| Compound | Space group | System | Functional | Remark | Result |
|---|---|---|---|---|---|
| monoclinic Li2YScTe4 | P2/m, #10 | - | SevenNet-l3i5 (machine-learned potential) | - | volume 27.4 Å³/atom |
| rhombohedral Ba2Pd3 | R-3m, #166 | - | MACE-MPA-0 (machine-learned potential) | - | volume 30.2 Å³/atom |
| monoclinic ordered SnS0.2Te0.8 | C2/m, #12 | - | r²SCAN | - | formation energy -0.27 eV/atom |
| rhombohedral In7GaP5Sb3 | R3m, #160 | (0001) biaxial strain, ε = -0.75% | HSE06 | - | energy relative to the unstrained cell 1.279 meV/atom; mean in-plane stress, positive in tension -0.976 GPa |
| Ta3Nb3W4Mo4 | Amm2 | Amm2 order with 50% unlike pairs | r²SCAN | - | density 13.86 g/cm³; mean distance to the nearest neighbour 2.727 Å; lattice constant a 3.201 Å; lattice constant b 4.590 Å; lattice constant c 31.64 Å |
| monoclinic La2AlLuO6 | Pm, #6 | ε_[001] = -1%, uniaxial | r²SCAN | doubtful | hole mass (harmonic mean over directions) 2.122 m_e |
| LaBiO2 | R-3m | - | r²SCAN | - | formation energy -2.50 eV/atom |
| rhombohedral CoPd2PtTe6 | R-3, #148 | external pressure of 2 GPa | HSE12s | - | calculated band gap 0.00 eV |